Task: estimate the MS2 result for Nb$_7$Co$_6$ μ phase (+1% strain applied along the [0001] axis).
Answer: density of states within about 0.4 eV of the Fermi level 0.970 states/eV per atom

Task: estimate the PBEsol+SOC result for Hf1 Mn2 (P6$_3$/mmc, #194).
Answer: density of states within about 0.4 eV of the Fermi level 1.261 states/eV per atom